Calculated properties

Crystal & Space group & System & Theory & Remark & net magnetic moment μ [μB per atom] \\
\hline
CuGeF6 & R-3, rhombohedral & - & WC & - & 0.1 \\
Co6PdGe4 & P3m1 & - & DFT-PBEsol & - & 0.3 \\
Co4Cu3 & I4/mmm, tetragonal & -1% [100] uniaxial strain & DFT-r2SCAN & - & 1.0 \\
VIn2AlO6 & R3 & - & PBEsol+SOC & - & 0.2 \\
CoPdPt & Imm2, orthorhombic & same cell size and shape as CoPdNi & DFT-PBEsol & - & 0.8 \\
Fe7V6 & R-3m, rhombohedral & - & DFT-r2SCAN & doubtful & 0.9 \\
MnGe2 & I4/mcm & - & DFT-r2SCAN & - & 0.7 \\
Hf2Co6C & Fm-3m, cubic & - & DFT-HSE06 & - & 0.2 \\